{"formula": "O/bcc-W(100) (3.7 atoms nm⁻², randomly deposited, then annealed)", "case": "mean over 2 configurations, 161 Å² surface unit cell", "xc": "r2SCAN + Boltzmann transport", "remark": "this method missed its lab check; the bare face reconstructs in this cell", "non-specularity 1 − p of electron scattering (0 if specular)": 0.765, "surface-scattering contribution to the resistivity–thickness product per surface, thick-film limit [μΩ cm nm]": 14.88}
{"formula": "fcc Rh(100) with one adsorbed O atom per cell", "case": "116 Å² surface cell", "xc": "r2SCAN + Boltzmann transport", "remark": "this method missed its lab check", "non-specularity 1 − p of electron scattering (0 if specular)": 0.580, "surface-scattering contribution to the resistivity–thickness product per surface, thick-film limit [μΩ cm nm]": 3.86, "diffuse scattering cross-section per defect, σ_diff [Å²]": 19.7, "Δ(ρd) at 1 defect/nm², relative to the clean surface [μΩ cm nm]": 1.31}
{"formula": "Si-terminated fluorite CoSi2(111) with a flat, clean surface", "case": "(Co) subsurface layer 0.77 Å below the top layer as cut, p(1×1) cell", "xc": "r2SCAN + Boltzmann transport", "remark": "this method missed its lab check on pure metals", "non-specularity 1 − p of electron scattering (0 if specular)": 0.310, "surface-scattering contribution to the resistivity–thickness product per surface, thick-film limit [μΩ cm nm]": 5.85, "pre-relaxation diffuseness 1 - p of electron scattering (0 if perfectly specular)": 0.314, "thickness-normalized surface resistivity contribution, Δρ·t per surface, thick film, hypothetical perfectly diffuse surface [μΩ cm nm]": 18.88}
{"formula": "bcc Mo(111) with a flat, clean surface", "case": "primitive surface cell", "xc": "PBEsol + Boltzmann transport", "remark": "the same calculation in r2SCAN missed its lab check", "non-specularity 1 − p of electron scattering (0 if specular)": 0.940, "surface-scattering contribution to the resistivity–thickness product per surface, thick-film limit [μΩ cm nm]": 10.58, "pre-relaxation diffuseness 1 - p of electron scattering (0 if perfectly specular)": 0.891, "thickness-normalized surface resistivity contribution, Δρ·t per surface, thick film, hypothetical perfectly diffuse surface [μΩ cm nm]": 11.25}
{"formula": "O/RuAl(110), CsCl-type substrate, O coverage of 8.0 atoms/nm² after random deposition and anneal", "case": "mean over 2 configurations, 101 Å² surface unit cell", "xc": "LAK + Boltzmann transport", "remark": "the same calculation in r2SCAN missed its lab check on pure metals", "non-specularity 1 − p of electron scattering (0 if specular)": 0.756, "Δρ·d per surface, thick-film limit, averaged over current directions [μΩ cm nm]": 8.28, "dρ/d(1/t) per surface in the thick-film limit, J ∥ [001] [μΩ cm nm]": 4.31, "dρ/d(1/t) per surface in the thick-film limit, J ∥ [1-10] [μΩ cm nm]": 12.24}
{"formula": "clean, flat fcc Cu(210) surface", "case": "1×1 lateral periodicity", "xc": "r2SCAN + Boltzmann transport", "remark": "this method missed its lab check", "non-specularity 1 − p of electron scattering (0 if specular)": 0.498, "Δρ·d per surface, thick-film limit, averaged over current directions [μΩ cm nm]": 6.32, "dρ/d(1/t) per surface in the thick-film limit, J ∥ [001] [μΩ cm nm]": 7.46, "dρ/d(1/t) per surface in the thick-film limit, J ∥ [1-20] [μΩ cm nm]": 5.19, "pre-relaxation diffuseness 1 - p of electron scattering (0 if perfectly specular)": 0.510, "thickness-normalized surface resistivity contribution, Δρ·t per surface, thick film, hypothetical perfectly diffuse surface [μΩ cm nm]": 12.70}
{"formula": "C49 ZrSi2(001) with a flat, clean surface", "case": "1×1 lateral periodicity", "xc": "LAK + Boltzmann transport", "remark": "the same calculation in r2SCAN missed its lab check on pure metals", "non-specularity 1 − p of electron scattering (0 if specular)": 0.313, "Δρ·d per surface, thick-film limit, averaged over current directions [μΩ cm nm]": 22.06, "dρ/d(1/t) per surface in the thick-film limit, J ∥ [100] [μΩ cm nm]": 26.28, "dρ/d(1/t) per surface in the thick-film limit, J ∥ [010] [μΩ cm nm]": 17.82, "pre-relaxation diffuseness 1 - p of electron scattering (0 if perfectly specular)": 0.301, "thickness-normalized surface resistivity contribution, Δρ·t per surface, thick film, hypothetical perfectly diffuse surface [μΩ cm nm]": 70.51}
{"formula": "fcc Cu(110) with a thin melt-quenched TaN overlayer", "case": "surface cell of 108 Å², layer of 44 atoms/nm², ensemble average over 2 samples", "xc": "r2SCAN + Boltzmann transport", "remark": "this method missed its lab check; a learned potential made the layer", "non-specularity 1 − p of electron scattering (0 if specular)": 0.988, "Δρ·d per surface, thick-film limit, averaged over current directions [μΩ cm nm]": 12.99, "dρ/d(1/t) per surface in the thick-film limit, J ∥ [1-10] [μΩ cm nm]": 12.66, "dρ/d(1/t) per surface in the thick-film limit, J ∥ [001] [μΩ cm nm]": 13.33}